Simulation summary

Ga2In2PSb3 [R-3m, No. 166] by r2SCAN meta-GGA -> E_form -0.01 eV atom⁻¹
SnZnTe2 (tin zinc telluride) [P63mc, No. 186] by rev-vdW-DF2 (remark: doubtful: the gap is so narrow that the bands may be crossed or inverted) -> calculated electronic band gap 0.14 eV
Cu2CrBr6 [R3], on the lattice of Cu2CrCl6 by HSE06 hybrid DFT -> calculated electronic band gap 0.00 eV
Mg2GaAl2 [P2/m] by HSE06 hybrid DFT -> density of states N(E) averaged over approximately EF ± 0.2 eV 0.351 states/eV per atom
TiHf4Se5Te5 [P3m1, No. 156], -1.5% [1-100] uniaxial strain by r2SCAN+rVV10 -> V/N 27.1 Å3/atom
Sn4HfS4Se6 [P3m1] by r2SCAN meta-GGA -> harmonic mean of the directional hole effective masses 0.577 m₀
TaTiP [Pnma] by PET-OMat-S (machine-learned potential) -> E_form -0.93 eV atom⁻¹
ZrWCrC (zirconium tungsten chromium carbide) [P-6m2, No. 187] by BEEF-vdW -> E_form 0.05 eV atom⁻¹